{"formula": "rhombohedral Bi2Te3", "sg": "R-3m", "observed": "smallest direct gap = 0.18 eV", "xc": "HSE", "calculated minimum direct band gap [eV]": 1.06}
{"formula": "MgNi4O8", "sg": "R-3m", "xc": "Boltzmann equation in r2SCAN+U", "mean relative phonon linewidth at 300 K (r2SCAN+U) [%]": 0.6}
{"formula": "(10-17) Mg2InTaO6 surface", "sg": "R3", "xc": "r²SCAN", "specific surface energy [J/m²]": 1.45}
{"formula": "KInO2", "sg": "R-3m", "xc": "HSE06+D3", "calculated bandgap [eV]": 3.96}
{"formula": "Sc4TiN4", "sg": "I4/m", "xc": "r²SCAN", "λ⟨ω²⟩ (r2SCAN, with any SOC correction) [meV²]": 574, "ω_log [meV]": 41.0}
{"formula": "(010) Cu2SnTe3 surface", "sg": "Imm2", "xc": "r2SCAN+rVV10", "work function Φ [eV]": 4.55}
{"formula": "NH4Br", "sg": "P-43m", "observed": "NH4Br (solid, Pm-3m): density = 2.4314 g/cm³ (single crystal, 300 K)", "xc": "optB86b-vdW", "crystallographic density Dx [g/cm^3]": 2.55, "formation energy with respect to competing phases [meV per atom]": -91}
{"formula": "Mg2SiO4", "sg": "Fd-3m", "case": "temperature: 300, grain: 20", "observed": "Mg2SiO4 (forsterite, Pnma): thermal conductivity = 5.03 W/(m K) (293 K)", "xc": "GGA-PBEsol", "c-axis lattice thermal conductivity at 300 K (BTE, PBEsol) [W/(m K)]": 30.19}
{"formula": "Ba2PrPt", "sg": "P4/nmm", "xc": "r2SCAN+rVV10", "formation energy [eV atom⁻¹]": -0.55}
{"formula": "Ba3Ge2B6O16", "sg": "P-1", "xc": "Boltzmann equation in the hybrid HSE06", "relative weight of the Wigner coherence term in κ_lat at 300 K (BTE with the HSE06 hybrid functional) [%]": 17.58, "ratio of κL along the most conductive direction to that along the least conductive at 300 K (Boltzmann transport, HSE06)": 2.02, "HSE06 Boltzmann-transport lattice thermal conductivity κl along the poorest-conducting direction at 300 K [W/(m K)]": 1.30, "average phonon linewidth-to-frequency ratio at 300 K from the Boltzmann transport equation with HSE06 [%]": 2.42, "orientation-averaged phonon thermal conductivity at 300 K calculated with the HSE06 hybrid functional [W/(m K)]": 2.13}
{"formula": "La2CuAu2", "sg": "C2/m", "xc": "r²SCAN", "formation energy [eV atom⁻¹]": -0.69}
{"formula": "HfNb2C3", "sg": "P-3m1", "xc": "GGA-PBEsol", "ω_log [meV]": 31.9, "clean-limit London penetration depth [nm]": 45, "ξ0 (clean limit) [nm]": 134, "superconducting gap anisotropy on the Fermi surface [%]": 16, "electron–phonon coupling constant times mean square phonon energy [meV²]": 1166}